Simulation summary

compound	system	method	remark	characteristic distance from N to its nearest N neighbour [Å]	typical nearest-neighbor distance dNN from N sites to Ru atoms [Å]	typical nearest-neighbor distance dNN from N sites to Si atoms [Å]	characteristic distance from Ru to its nearest Ru neighbour [Å]	typical nearest-neighbor distance dNN from Ru sites to Si atoms [Å]	characteristic distance from Si to its nearest Si neighbour [Å]
Ru₃₀Si₄₅N₂₅ (amorphous)	quenched from the melt	GGA-PBEsol	a learned potential made the glass	2.68	2.40	1.74	2.76	2.33	2.58